SrTi4O8 [R-3m, No. 166], yttrium on the strontium site (YSr), 1/4 substitution / DFT-PBEsol / density of states within about 0.4 eV of the Fermi energy: 0.526 states/eV per atom
Zr4O [Pm-3m, No. 221], neutral zirconium-site vacancy (VZr) (12-fold site), 40-atom cell, O-rich growth conditions / SCAN+rVV10 (remark: doubtful: it includes the strain energy of another functional's geometry) / energy of formation: 1.4 eV
NaTlO2 [I4_1/amd, No. 141], magnesium on the sodium site (MgNa), 1/8 substitution / DFT-r2SCAN / substitutional energy: -1.7 eV
CuCoCl3Br [P1, No. 1] / DFT-PBEsol / c lattice constant: 6.231 Å / mass density: 3.379 g/cm³ / average nearest-neighbor distance: 2.211 Å / average distance d_avg from Br to the 2 nearest atoms: 2.349 Å